Task: estimate the r²SCAN result for BaLaB2O6 (R-3).
Answer: mean O spin magnetic moment including the spin polarization it induces 0.17 μ_B

Q: What does r2SCAN+U give for Li5VO(PO4)2 (Ibam)?
A: The mean V spin magnetic moment including the spin polarization it induces is 2 μ_B.

Q: What does r2SCAN+U give for Sr2Mn(PO4)(P2O7) (P21/c)?
A: The mean Mn spin magnetic moment including the spin polarization it induces is 4 μ_B.

Task: estimate the r2SCAN+U result for O3-type potassium chromite.
Answer: mean Cr spin magnetic moment including the spin polarization it induces 3 μ_B

Q: What does r²SCAN give for Sr6Gd2Al4O15 (C2)?
A: The mean Gd spin magnetic moment including the spin polarization it induces is 7 μ_B.

Task: estimate the r2SCAN+U result for CrMnCoO4 (Imma).
Answer: mean Mn spin magnetic moment including the spin polarization it induces 5 μ_B and mean Cr spin magnetic moment including the spin polarization it induces 3 μ_B

Q: What does r2SCAN+U give for K2Fe(SO4)2·2H2O (P-1)?
A: The mean Fe spin magnetic moment including the spin polarization it induces is 4 μ_B.

Task: estimate the r²SCAN result for Cr3KSe3 (P6_3/m).
Answer: mean Cr spin magnetic moment including the spin polarization it induces 3.48 μ_B

Task: estimate the r²SCAN result for InCuTi (Cmcm).
Answer: mean Ti spin magnetic moment including the spin polarization it induces 0.63 μ_B

Task: estimate the r2SCAN+U result for MnF3 (C2/c).
Answer: mean Mn spin magnetic moment including the spin polarization it induces 4 μ_B

Task: estimate the r2SCAN+U+rVV10 result for K3Na3MnI8 (R-3m).
Answer: mean Mn spin magnetic moment including the spin polarization it induces 5 μ_B

Q: What does r²SCAN give for CuLa3O6 (Cmc2_1)?
A: The mean Cu spin magnetic moment including the spin polarization it induces is 2 μ_B.